Computed values

We ran HSE06 on interstitial Mo (Mo_i) in wurtzite gallium(III) nitride (charge +2, spin 1, about Cs symmetry, nucleus: Ga with 4 N at 1.91 to 1.99 Å, 3.87 Å from the atom with the most spin, mean of 2 alike) (remark: the isotropic part lacks core polarization) and found that its principal ⁶⁹Ga hyperfine value (smallest in size) is 5.38 MHz, its principal ⁶⁹Ga hyperfine value (middle in size) is 5.74 MHz and its principal ⁶⁹Ga hyperfine value (largest in size) is 7.26 MHz.